First-principles data

crystal, space group, method, remark, paramagnetic DMFT electronic thermal conductivity at 600 K [W/(m K)]
dicobalt boride (Co2B), "I4/mcm, tetragonal", r²SCAN+DMFT at 600 K with a fixed double counting, with mostly assumed scattering, 28.7
HfMoMn, "Imma, orthorhombic", r²SCAN+DMFT at 600 K with a fixed double counting, with mostly assumed scattering, 26.1
Sc3FeC4, "Immm, orthorhombic", r²SCAN+DMFT at 600 K with a fixed double counting, with mostly assumed scattering, 16.6
HfZr2Co9, "R-3m, rhombohedral", r²SCAN+DMFT at 600 K with a fixed double counting, with mostly assumed scattering, 17.7